Computed values

Task: estimate the DD-PBE0 on HSE06 geometries result for a defect pair of Y-site Si and Y-site Zr in cubic Y2O3 (charge +1, spin 1/2, on the Y site with 6 O at a mean 2.28 Å and the Y site with 6 O at a mean 2.28 Å, about C1 symmetry, nucleus: Y with 6 O at 2.21 to 2.66 Å, 3.98 Å from the atom with the most spin) (remark: hardly checked against measurements for such a metal; this charge is never the stable one; the isotropic part lacks core polarization).
Answer: isotropic HFCC of ⁸⁹Y -33.3 MHz and anisotropic ⁸⁹Y hyperfine parameter b (A∥ = a + 2b) -3.12 MHz